DFT results

Task: estimate the r²SCAN result for interstitial Mn (Mn_{i}) in monoclinic yttrium carbodiimide (C2/m, No. 12) (remark: may include the filling of a band).
Answer: binding energy of one added Mn atom -2.94 eV